formula  space group  system  method  remark  result
amorphous In-Ga-Zn oxide (In:Ga:Zn = 1:1:2)  -  O atom (bonded to 2 In and 2 Zn; 3.02 Å from the defect) at an O vacancy with one H 3.7 Å away (charge -1; as H on metal; the missing O was bonded to 2 Ga and 1 Zn; the metals nearest to the vacant site are Zn at 1.4 Å, In at 1.9 Å, Zn at 2.3 Å, Ga at 3.0 Å and Zn at 3.3 Å)  LAK on r²SCAN geometries  such values missed their lab check; a learned potential made the glass; metals trap two of the electrons, and in HSE06 such forms are almost never as stable as charge +1  C_Q(¹⁷O) -2.44 MHz
adsorbed N(CH3)2 on the Si-terminated (10-12) surface of TaSi2 at a preadsorbed Si coverage of 11.8 atoms nm⁻²  -  1.53 nm² cell  rev-vdW-DF2  -  shortest N-Si distance (adsorbate N, surface Si) 1.73 angstrom; r_max(C–H), adsorbate-internal bonds 1.11 angstrom; C–N bond distance in the adsorbate 1.46 angstrom
monoclinic HfO2  #14  titanium–fluorine defect pair (Ti(Hf)–F(O)), charge 0, spin 1/2, on the O site with 3 Hf at a mean 2.08 Å, about C1 symmetry, nucleus: Hf with 7 O at 2.05 to 2.26 Å, 3.57 Å from the atom with the most spin  HSE06  hardly checked against measurements for such a metal; the isotropic part lacks core polarization  smallest-magnitude principal value of the ¹⁷⁷Hf hyperfine tensor 3.27 MHz; principal component of A(¹⁷⁷Hf) with the second-largest magnitude 3.58 MHz; principal component of A(¹⁷⁷Hf) with the largest absolute value 4.00 MHz
hexafluoroacetylacetone (enol form) adsorbed on clean GaAs(110)  -  coverage 0.74 per nm², intact  r²SCAN+rVV10  -  surface deformation energy 0.75 eV; adsorbate deformation energy 4.19 eV; interaction term of the adsorption energy, with adsorbate and surface in their deformed geometries -5.94 eV; non-local van der Waals contribution to the adsorption energy -0.50 eV
amorphous oxide of Ga and Zn in the atomic ratio 1:2  -  O atom (bonded to 1 Ga and 2 Zn; to 1 Ga and 3 Zn without the defect; 3.71 Å from the defect) at an O vacancy (charge +2; the missing O was bonded to 3 Zn; nearest metals Zn at 1.8 Å, Zn at 1.9 Å, Ga at 3.0 Å, Ga at 3.1 Å and Ga at 3.2 Å)  HSE06 on r²SCAN geometries  such values missed their lab check; a learned potential made the glass; includes a lasting rearrangement of the glass; the sign means little, as η is near 1  C_Q(¹⁷O) 3.65 MHz
amorphous indium gallium zinc oxide with an atomic ratio of In:Ga:Zn = 5:1:3  -  O atom (neighbours Ga at 1.88 Å (which has 3 O), In at 2.05 Å (5 O), In at 2.18 Å (6 O); 2.96 Å from the defect) at an O vacancy (charge 0; the missing O was bonded to 1 In, 1 Ga and 1 Zn; nearest metals Ga at 1.4 Å, Zn at 1.6 Å, In at 2.1 Å, Zn at 3.3 Å and Zn at 3.4 Å), 1 eV broadening, energy scale calibrated to ZnO's measured peak  r²SCAN with half a core hole  such values missed their lab check; a learned potential made the glass  O K-edge absorption onset at a cross section of 0.25 Mb 531.61 eV; spectral centroid Ec of the oxygen K-edge absorption in the range 528 to 548 eV 538.36 eV; O K-edge XANES peak energy (peak 1 of 2) 533.8 eV; O K-edge XAS peak position (peak 2 of 2) 537.7 eV
near-interface N_O in an a-HfO2/a-InGa3Zn2O8 stack  -  0.1 Å into the amorphous InGa3Zn2O8 from interface 1, at a site bonded to 2 Hf + 1 In  HSE06  one site in one model; the glass itself may hold the carrier; includes a wider rearrangement of the stack; not converged with the cell's size; this method missed its lab check  +4/+3 CTL referenced to the VBM of amorphous HfO2 1.90 eV; EC − Et (+4/+3, a-HfO2) 3.65 eV
cubic Sc2O3  Ia-3  vacancy of O, net spin 1 μB at charge +1 and 0 μB at charge 0  HSE06  -  configuration-coordinate difference ΔQ between the q = +1 and q = 0 equilibrium geometries 1.48 amu^½ Å; ΔR_max between charge states +1 and 0 0.10 angstrom
wet-chemical Ge-H bond oxidation by aqueous H2SO5 in a GeH2(SiH3)-H cluster representing SiGe  -  3 further explicit waters, etchant at 1 mol/L, its parts already together, one-step oxidation  B3LYP-D4/C-PCM  this method missed its lab check; B3LYP-D4 and ωB97M-V disagree, so the saddle may be misplaced; ωB97M-V's barriers for Ge and SiGe are far above those from measured etch rates  rise in G at 25 °C evaluated between the same two points as the ωB97M-V barrier 95.2 kJ mol⁻¹
N2 interstitial in amorphous In-Zn oxide with a cation ratio of In:Zn = 1:5  -  mean over sites beside voids  r²SCAN + transition-state theory  a learned potential made the glass; not checked against measurements; a lower hop is often missed; one hop doesn't show how mobile it is  lg of the lowest-barrier N2 hop rate in s⁻¹ at 100 °C and charge 0 -7.3; lg of the lowest-barrier N2 hop rate in s⁻¹ at 250 °C and charge 0 -1.4; lg of the lowest-barrier N2 hop rate in s⁻¹ at 400 °C and charge 0 1.8
4H-SiC  -  titanium–phosphorus defect pair (Ti(Si)–P(Si)), 4H polytype, charge 0, C1 symmetry, atom: the defect's P, with 4 C as neighbours  r2SCAN  -  largest wavenumber from the one-atom partial Hessian (rest of the lattice frozen) 536 cm^-1; single-atom vibrational frequency along the axis of intermediate stiffness with all other atoms frozen 503 cm^-1; Einstein wavenumber along the softest principal axis (all other atoms fixed) 498 cm^-1
BP (F-43m) with Sn on 3.12% of the B sites (1.3×10²¹ cm⁻³)  -  periodic array of neutral dopants, at the undoped r2SCAN lattice  r2SCAN  not checked against measurements  spin-orbit-induced change in the band-filling energy EF − Ec of the undoped host at equivalent rigid-band electron doping 0.000 eV
fluorinated α-Al2O3(0001) with 15.3×10¹⁴ F/cm²  -  ligand transfer F* + SiH2Cl2 → Cl* + SiH2FCl, which hands Cl to a top Al atom (originally bonded to 3 O and 3 F), 1.37 nm² cell  transition-state theory on HSE06-D3(BJ)//r²SCAN+rVV10  r2SCAN+rVV10 missed its lab check on barriers; a surface atom is also pulled from its site  log10 r (r in s⁻¹ per free site) from the gas phase at 1 Torr, 150 °C -31.6; log10 r (r in s⁻¹ per free site) from the gas phase at 1 Torr, 250 °C -25.3; log10 r (r in s⁻¹ per free site) from the gas phase at 1 Torr, 350 °C -20.9; log10 of the rate coefficient in s⁻¹ for crossing the activation barrier from the adsorbed state, 150 °C -24.7; log10 of the rate coefficient in s⁻¹ for crossing the activation barrier from the adsorbed state, 250 °C -17.6; log10 of the rate coefficient in s⁻¹ for crossing the activation barrier from the adsorbed state, 350 °C -12.9
otherwise clean Si(001)-2×1  -  reaction SbH2* → SbH* + H* (decomposition of an adsorbed fragment; the group's H moves to a surface Si atom that is three or more bonds from its site, and its Sb atom bonds to a surface Si atom that is bonded to its site) at the two atoms of one dimer (Si-SbH2 and Si-H), 2.36 nm² cell  r²SCAN+rVV10  a bare dimer is flat rather than buckled in some state  change in zero-point energy on reaction 0.04 eV
bare bixbyite Y2O3(111)  -  recoil ejection of O from the surface, kick along the outward normal to the O atom, which has 4 O-Y bonds to the surface and lies 1.36 Å below the highest atom, 1.94 nm² cell at 0 K  RPBE on r²SCAN geometries  not checked against measurements  neutral O removal energy at frozen geometry 8.87 eV
NH2/H-terminated GaN(10-10) (one NH2 on each top-layer Ga, one H on each top-layer N)  -  C atom (in C2H3O2, which has no bond to the surface; bonded to 3 H and C) of reacted acetic acid (split into C2H3O2 (with no bond to the surface) and H (on N)), coverage 1.01 per nm²  PBEsol ΔSCF on r²SCAN+rVV10 geometries  its lab check passed, but had no case like this; other products may be lower  binding energy Eb of the carbon 1s level with respect to the vacuum level of the surface without adsorbates (calibrated to one measured line) 289.14 eV
polar orthorhombic (Pca21) ZrO2 with In on 6.25% of the cation sites and compensating vacancies on 1.56% of the O sites  -  (001) film at +2% biaxial strain, one quasi-random Zr30In2O63 cell, lowest unconstrained path found for polarization reversal in 32 formula units  r2SCAN  not checked against measurements; the path passes a structure below both polar states; the saddle is unconfirmed  polarization switching barrier 4.1 meV per formula unit
the gas-phase protolysis Al(CH3)2Cl + H2O2 → Al(CH3)(OOH)Cl + CH4  -  -  CCSD(T)//ωB97X-D3(BJ)  the same calculation in ωB97M-V missed its lab check on activation energies  ΔH‡ (298 K, singlet path, vs. separated reactants) -1.2 kJ mol⁻¹
nickel silicide Ni3Si  #221  P(i) migration, on the way P takes a site of Ni and pushes that atom out, at the highest saddle for diffusion in three dimensions, P next to 8 Ni and 4 Si, host Ni displaced off the lattice sites  r2SCAN  -  P Bader charge -0.23 e; Bader atomic volume of phosphorus 11.4 Å^3
reactant-side complex (gas-phase oxidative addition, Pt(CH3)2(CO) + Cl2 → Pt(CH3)2Cl2(CO))  -  singlet  ωB97M-V//ωB97X-D3(BJ)  not checked against measurements  ΔH_298 with respect to the isolated reactants -43.6 kJ mol⁻¹
zinc-blende InP  F-43m  O on P's site next to Si on In's site, charge +1, spin 1/2, about Cs symmetry, nucleus: In with 4 P at 2.55 to 2.59 Å, 4.19 Å from the atom with the most spin, mean of 2 alike  r²SCAN on HSE06 geometries  this charge is never the stable one  spin density integrated over the atom's Voronoi cell 0.007 electrons
adsorbate-free Ta(110)  -  Mo atom (bonded to 4 Ta of the surface) of reacted MoCl5 (split into Mo (on Ta) and 5 × Cl (on Ta)), coverage 0.81 per nm²  RPBE ΔSCF on r²SCAN+rVV10 geometries  its lab check passed, but had no case like this; its calibration, in a metal, may not carry over; other products may be lower; less sure for a transition metal in a compound  EB(Mo 3d5/2) (EF = 0, calibrated to one experimental line) 226.71 eV
adsorbate-free Co(0001)  -  surface Co atom (bonded to 9 Co, and to O and C of the adsorbate; 0.1 Å above the adsorbate-free surface's top heavy atom) beside the adsorbed product of the step OMe* → O* + CH3* (earlier: OMe is adsorbed alone), coverage 1.19 per nm²  r²SCAN ΔSCF on r²SCAN+rVV10 geometries  its calibration, in a metal, may not carry over; the product may have lower forms; about the mean of a spin-split line  EB(Co 2p3/2) (EF = 0, calibrated to one experimental line) 778.37 eV
amorphous indium gallium zinc oxide with an atomic ratio of In:Ga:Zn = 2:1:2  -  O atom (bonded to 2 In and 1 Zn; to 3 In and 1 Zn without the defect; 2.81 Å from the defect) at an O vacancy holding one H (charge -1; as H on metal; the missing O was bonded to 3 In and 1 Ga; nearest metals Ga at 1.8 Å, In at 2.2 Å, In at 2.4 Å, In at 2.5 Å and Ga at 3.4 Å)  HSE06 on r²SCAN geometries  such values missed their lab check; a learned potential made the glass; it may ionize in a larger cell; metals trap two of the electrons, and in HSE06 such forms are almost never as stable as charge +1  C_Q(¹⁷O) 4.60 MHz